Computed values

formula; symmetry; case; method; result
ordered Sc0.375In0.375Al0.25N; P2/m, No. 10; uniaxially strained by -2% along [010]; r2SCAN meta-GGA; "distance from Al to its farthest first-shell neighbor 2.235 Å; mean strain normal to the load axis 0.502 %"
Zn2GaAl; C2/m; at 12 GPa; r2SCAN meta-GGA; "distance from Al to its farthest first-shell neighbor 2.708 Å; ΔV/V_0 -10.51 %"
Sc6AlGaSi4; C2/m; -1.6% biaxial strain in the (001) plane; r2SCAN meta-GGA; "distance from Al to its farthest first-shell neighbor 2.811 Å; out-of-plane strain ε_⊥ for the (001) orientation 0.413 %"
AlAuS2; C2/c, No. 15; (001)-plane biaxial strain: -1.5%; r2SCAN meta-GGA; "distance from Al to its farthest first-shell neighbor 2.460 Å; out-of-plane strain ε_⊥ for the (001) orientation 1.647 %"
ordered Ga0.5Al0.5N; Pmmn, No. 59; P = 2 GPa; r2SCAN meta-GGA; "distance from Al to its farthest first-shell neighbor 2.059 Å; ΔV/V_0 -0.750 %"